- Ir(acac)(CO)2 adsorbed on Ir(111) precovered with 5.6 NH per nm², 1.61 nm² cell, acac: acetylacetonate: rev-vdW-DF2 (remark: the layer has a lower arrangement that the search missed; the search may have missed a lower arrangement of the layer) ΔΦ_ads 0.13 eV
- MoO2I2 on Mo(110) with 10.7 preadsorbed H atoms per nm², periodic surface cell of 1.12 square nanometres: rev-vdW-DF2 (remark: it may split as it lands) ΔΦ_ads 0.25 eV